We ran SevenNet-l3i5 (machine-learned potential) on monoclinic GeLa₆S₂Te₃ (C2/m, #12) and found that its min. optical phonon freq. at Γ (imag. as negative) is 58.61 cm-1.
We ran EAM (force field) on monoclinic Ta₄W₃ (Cm, #8) and found that its min. optical phonon freq. at Γ (imag. as negative) is 92.44 cm-1.
When MgZnSe2 (I-42d) is calculated with PET-OMat-S (machine-learned potential), the min. optical phonon freq. at Γ (imag. as negative) is 73.29 cm-1.
We ran DFT-PBEsol on tetragonal CrCu₈ (I4/mmm, #139) and found that its min. optical phonon freq. at Γ (imag. as negative) is 138.2 cm-1.
We ran MACE-MPA-0 (machine-learned potential) on orthorhombic Ru₅V₃ (Pbam, #55) and found that its min. optical phonon freq. at Γ (imag. as negative) is 72.50 cm-1.
We ran DFT-PBEsol on tetragonal GeSc₅Te₄ (I4/m, #87) and found that its min. optical phonon freq. at Γ (imag. as negative) is 57.47 cm-1.
We ran PET-OMat-S (machine-learned potential) on RbKNaSb (F-43m) and found that its min. optical phonon freq. at Γ (imag. as negative) is 59.27 cm-1.
When orthorhombic La₃Mn₂N₅ (Immm, #71) is calculated with PET-OMat-S (machine-learned potential) (remark: not the ground state), the min. optical phonon freq. at Γ (imag. as negative) is 86.15 cm-1.
We ran PET-MAD-S 1.6 (machine-learned potential) on Nb8Au (I4/mmm) and found that its min. optical phonon freq. at Γ (imag. as negative) is 78.33 cm-1.
We ran DFT-PBEsol on cubic Ag₂CuMg (Fm3̄m, #225) and found that its min. optical phonon freq. at Γ (imag. as negative) is 110.7 cm-1.
We ran MACE-MPA-0 (machine-learned potential) on tetragonal GaIr₂Zn (P4/mmm, #123) and found that its min. optical phonon freq. at Γ (imag. as negative) is 96.18 cm-1.
When Ta2Nb2CrN5 (I4mm) is calculated with DFT-PBEsol (remark: not the ground state), the min. optical phonon freq. at Γ (imag. as negative) is 57.52 cm-1.